{"compound": "tetragonal Sc4Ru3Pd intermetallic", "space_group": "P4/mmm", "system": "Ag substituting for Pd (AgPd), substituted fraction x = 1/4", "method": "r2SCAN+SOC", "remark": "doubtful: it includes the strain energy of another functional's geometry", "substitution energy [eV]": 1.23}
{"compound": "CaScSe2", "space_group": "P4/nmm", "system": "neutral Sc-on-Se antisite (next to 1 Ca and 5 Sc), 32-atom cell", "method": "PBEsol", "density of states within about 0.4 eV of the Fermi level [states/eV per atom]": 0.505}
{"compound": "TiRuIrAl intermetallic", "system": "slab cut parallel to the (110) plane, ~11 Å thick, outermost Al replaced by Ga", "method": "r2SCAN", "work function [eV]": 4.53}
{"compound": "cubic NbCo2 intermetallic", "space_group": "Fd-3m", "system": "Fe substituting for Nb (FeNb), substituted fraction x = 1/8", "method": "r2SCAN", "remark": "doubtful: the cells may be in different spin or electronic states, so their differences needn't come from the stated change", "density of states within about 0.4 eV of the Fermi level [states/eV per atom]": 1.037, "net spin moment of the cell [μB]": 29.15}
{"compound": "monoclinic CrClBr2", "space_group": "C2/m", "method": "r2SCAN+rVV10", "mean spacing of the layers [Å]": 6.073}
{"compound": "rhombohedral BaSrPtGe (barium strontium platinum germanide)", "space_group": "R3m", "system": "(11-20) face, 8.8 Å thick", "method": "HSE12s", "remark": "doubtful: it includes the strain energy of another functional's geometry", "surface energy [J/m2]": 0.59}
{"compound": "L12 Rh3Ti", "system": "Sb substituting for Rh (SbRh), substituted fraction x = 1/24", "method": "TM", "remark": "doubtful: it includes the strain energy of another functional's geometry", "substitution energy [eV]": -1.12}
{"compound": "tetragonal UNi2As2 (uranium nickel arsenide)", "space_group": "P4/nmm", "system": "(100) face, 4.1 Å thick", "method": "PBEsol", "density of states within about 0.2 eV of the Fermi level [states/eV per atom]": 1.626, "spin polarisation near the Fermi level [%]": 52.38, "largest spin moment on one atom [μB]": 1.456}
{"compound": "monoclinic Ca2Cu2Ga intermetallic", "space_group": "C2/c", "system": "(010) face, 11.1 Å thick", "method": "HSE12s", "density of states within about 0.2 eV of the Fermi level [states/eV per atom]": 0.498}
{"compound": "tetragonal TiWNiCu intermetallic", "space_group": "P4mm", "system": "Zr substituting for Ti (ZrTi), dopant: Zr, 25%", "method": "HISS", "remark": "doubtful: the cells may differ in a second way, such as a distortion that only some of them made, so their differences needn't come from the stated change", "density of states within about 0.4 eV of the Fermi level [states/eV per atom]": 0.433, "spin polarisation near the Fermi level [%]": 8.95, "net spin moment of the cell [μB]": 5.415, "largest spin moment on one atom [μB]": 0.893}
{"compound": "Y2RuNi", "space_group": "P4/mmm", "system": "(110) surface, 11.9 Å film", "method": "LDA", "work function [eV]": 3.72}
{"compound": "cubic Ra2ScPtO6 (radium scandium platinum oxide)", "space_group": "Fm-3m", "system": "Ir substituting for Pt (IrPt), substituted fraction x = 1/4", "method": "LDA", "remark": "doubtful: it includes the strain energy of another functional's geometry", "substitution energy [eV]": -1.37}
{"compound": "rhombohedral YLaSeS", "space_group": "R3m", "system": "neutral Y-site vacancy (VY), 28-atom host supercell, chemical potentials taken from the elemental phases", "method": "HSE06", "remark": "doubtful: it includes the strain energy of another functional's geometry", "formation energy [eV]": 1.76}
{"compound": "monoclinic silver gallium ditelluride (010)", "space_group": "P21/c", "system": "8.2 Å thick", "method": "HSE06", "calculated band gap [eV]": 2.01, "experiment": "bulk AgGaTe2 (chalcopyrite, I-42d): band gap 1.32 eV (direct)"}
{"compound": "orthorhombic Zr6FeCo5 intermetallic", "space_group": "Cmmm", "system": "(010) face, 20.0 Å thick", "method": "PBEsol", "density of states within about 0.2 eV of the Fermi level [states/eV per atom]": 0.845, "spin polarisation near the Fermi level [%]": 9.60, "largest spin moment on one atom [μB]": 0.899}
{"compound": "tetragonal YZn2Ga2 intermetallic", "space_group": "I4/mmm", "method": "r2SCAN+D3(BJ)-ATM", "formation energy [eV/atom]": -0.49}
{"compound": "Sc8SnSb5", "space_group": "I-4", "method": "r2SCAN", "lattice constant a [Å]": 8.702, "lattice constant c [Å]": 8.681}
{"compound": "hexagonal ZrNi6Si4 (zirconium nickel silicide)", "space_group": "P-6m2", "system": "Sn substituting for Si (SnSi) (6-fold site), substituted fraction x = 1/12", "method": "HSE06", "density of states within about 0.4 eV of the Fermi level [states/eV per atom]": 0.351}
{"compound": "monoclinic CuYSTe (010)", "space_group": "P21/c", "system": "11.0 Å thick", "method": "PBEsol", "surface energy [J/m2]": 0.87}
{"compound": "orthorhombic SrMg5Zn2 intermetallic", "space_group": "Immm", "system": "Ag substituting for Mg (AgMg) (10-fold site), substituted fraction x = 1/15", "method": "PBEsol", "density of states within about 0.4 eV of the Fermi level [states/eV per atom]": 0.478}
{"compound": "triclinic Hf2Nb16C15 (hafnium niobium carbide)", "space_group": "P1", "system": "near configuration", "method": "HSE06", "remark": "doubtful: it includes the strain energy of another functional's geometry", "interaction energy of the pair (negative for attraction) [eV]": 0.139}
{"compound": "trigonal Pb5SnTe6 (lead tin telluride)", "space_group": "P-3m1", "system": "Bi substituting for Pb (BiPb) (site 1 of 3), substituted fraction x = 1/15", "method": "AM05", "remark": "doubtful: it includes the strain energy of another functional's geometry", "substitution energy [eV]": 0.81}
{"compound": "tetragonal HfCu2Si2 (hafnium copper silicide)", "space_group": "I4/mmm", "system": "Zn substituting for Si (ZnSi), substituted fraction x = 1/10", "method": "LDA", "density of states within about 0.4 eV of the Fermi level [states/eV per atom]": 0.215}
{"compound": "cubic manganese aluminum", "space_group": "Pm-3m", "system": "In substituting for Mn (InMn), substituted fraction x = 1/16", "method": "r2SCAN", "density of states within about 0.4 eV of the Fermi level [states/eV per atom]": 0.493, "spin polarisation near the Fermi level [%]": -45.59, "largest spin moment on one atom [μB]": 3.475}